DFT results

CrHfMnO6 (#149) was studied in MACE-MPA-0 (machine-learned potential), where its min. optical phonon freq. at Γ (imag. as negative) equals 126.3 1/cm. Br3HgK (#221) was studied in DFT-HSE06, where its min. optical phonon freq. at Γ (imag. as negative) equals -39.04 1/cm. CO2 (#167) (P = 1 GPa) was studied in HSE06+D3, where its min. optical phonon freq. at Γ (imag. as negative) equals 35.85 1/cm. AsKMgO4 (#82) was studied in DFT-HSE06, where its min. optical phonon freq. at Γ (imag. as negative) equals 89.63 1/cm. Within PET-OMat-S (machine-learned potential), Fe2NiPd3Pt2 (#38) is found to have a min. optical phonon freq. at Γ (imag. as negative) of 73.23 1/cm. AuK3O2TeTl2 (#115) was studied in DFT-PBEsol, where its min. optical phonon freq. at Γ (imag. as negative) equals -115.1 1/cm. Within MACE-MPA-0 (machine-learned potential), Ag2CuN (#12) is found to have a min. optical phonon freq. at Γ (imag. as negative) of 62.55 1/cm. Within EAM (force field), Al2Co3Cu (#156) (remark: doubtful: it relaxed to a cell whose proportions differ from the given one's by over 8%) is found to have a min. optical phonon freq. at Γ (imag. as negative) of 44.65 1/cm.